Simulation summary

monoclinic HfO2 in P21/c, In on Hf's site next to interstitial Cu, in its lowest form at each charge; r2SCAN (remark: not checked against measurements); lowest principal value of the elastic dipole (positive if it expands the crystal) (charge +2, Fermi level at the valence band top): 7.0 eV; middle principal value of the elastic dipole (positive if it expands the crystal) (charge +2, Fermi level at the valence band top): 12.1 eV; highest principal value of the elastic dipole (positive if it expands the crystal) (charge +2, Fermi level at the valence band top): 15.7 eV
amorphous SiO2 surface with 1.4 free OH/nm², etch step (*O)3Si(OH) + H2O(g) + H2O(g) → (*O)2Si(OH)2 + *OH + H2O(g) (H2O breaking the Si-O back bond, with a second H2O as the proton's relay), initial coordination shell of the reacting Si: 4 O at 1.62, 1.64, 1.64 and 1.66 Å, scissile bond 1.66 Å, supercell area 1.45 nm²; RPBE//r2SCAN+rVV10 (remark: not checked against measurements; one patch of a glass that a learned potential made; one site of one small amorphous model; the surface is metastable, as it has a lower form); co-adsorption energy of both molecules before reaction (negative if bound): -0.94 eV; reaction energy (from the separated reactants to the separated products): -1.23 eV; reaction energy (from the separated reactants to the adsorbed products, before desorption): -1.33 eV; desorption energy of the gaseous product: 0.10 eV